diamond cubic Si(111) surface, H-terminated 12.5 Å slab / r2SCAN / electron affinity (EA) 3.74 eV
SnSSe (P63mc), sheet, 4 layers / PBE+D3(BJ) (remark: doubtful) / electron affinity (EA) 5.91 eV
ordered GaP0.4As0.4Sb0.2(010) surface (Cm), 8.0 Å thick / LDA / electron affinity (EA) 4.18 eV
LuN3Sc2(010) surface (Immm), 6.9 Å thick / LAK / electron affinity (EA) 2.89 eV
ordered GaSe0.5S0.5, point defect S_Se[0] in a sheet, periodic cell with 36 atoms / PBEsol (remark: doubtful) / electron affinity (EA) 3.82 eV
rocksalt NY(001) surface (Fm-3m), 7.3 Å thick / r2SCAN / electron affinity (EA) 2.52 eV
ordered InP0.5Sb0.5(11-20) surface (P3m1), 4.4 Å thick / PBE / electron affinity (EA) 3.60 eV
wurtzite AlAs(10-10) surface (P6_3mc), 6.9 Å thick / HSE06 / electron affinity (EA) 3.58 eV; vs observed: AlAs (F-43m): electron affinity = 3.5 eV (300 K)
Mo3S5Se (Cm), atomically thin sheet, number of layers: 1 / HSE06@PBE (remark: doubtful) / electron affinity (EA) 3.77 eV
tetragonal rutile O2Sn(100) surface, 4.8 Å thick / HSE06@PBE / electron affinity (EA) 6.08 eV; vs observed: O2Sn (rutile, P42/mnm): electron affinity = 4.5 eV (approximate, from conduction band minimum versus vacuum)
ordered AlP0.75As0.25(010) surface (Cm), 3.9 Å thick / PW91 / electron affinity (EA) 3.56 eV
ordered Mg0.5Zn0.5O, (001)-oriented slab, parent-cubic {100} orientation, thickness of about 9 Å, with replacement of the outermost zinc by calcium / PBE / electron affinity (EA) 1.37 eV
Si2Sn(010) surface (Imm2), H-terminated 6.2 Å slab / WC / electron affinity (EA) 3.73 eV
HLiO (P4/nmm), atomically thin sheet, 2-layer / r2SCAN+D3(BJ) / electron affinity (EA) 0.64 eV
CdZnS2 (R3m), (11-20) surface, 7.9 Å film / PBEsol / electron affinity (EA) 4.07 eV
AsGa3Sb2(100) surface (I-4m2), 4.2 Å thick / PBE+D3(BJ) / electron affinity (EA) 3.95 eV
YScO3 (R3c), (11-20) surface, 8.3 Å film / LDA / electron affinity (EA) 2.75 eV
ordered Zn0.5Hg0.5S0.5Se0.5(11-20) surface (P3m1), 4.1 Å thick / HSE06 / electron affinity (EA) 3.63 eV
ordered InTe0.5Se0.25S0.25 (Pm), atomically thin sheet, 2-layer / HSE06@PBE (remark: doubtful) / electron affinity (EA) 4.05 eV
BiS3Sb (P2_1/m), atomically thin sheet, 2-layer / optB88-vdW / electron affinity (EA) 5.50 eV
tetrarooseveltite (AsBiO4), (001)-oriented surface, 5.8 Å thick / PBE+D3 / electron affinity (EA) 4.22 eV
β-Sn3N4 (P63/m), (0001) surface, 6.9 Å film / PBE / electron affinity (EA) 5.55 eV
Cu2CdTiS4 (I-42m), (100) surface, 10.9 Å film / r2SCAN / electron affinity (EA) 5.58 eV
BiSbSeTe2 (P2/m), atomically thin sheet, 2-layer / r2SCAN+rVV10 / electron affinity (EA) 4.48 eV